Simulation summary

BaAuS6 in P-1; r2SCAN+rVV10; 45 component of the elastic stiffness tensor in Voigt notation: 2.8 GPa; 46 component of the elastic stiffness tensor in Voigt notation: 0.6 GPa; 56 component of the elastic stiffness tensor in Voigt notation: 2.5 GPa
Sr2CrSbO6 in I4/m; r2SCAN+U; average spin moment per Cr atom including induced moments: 3 μB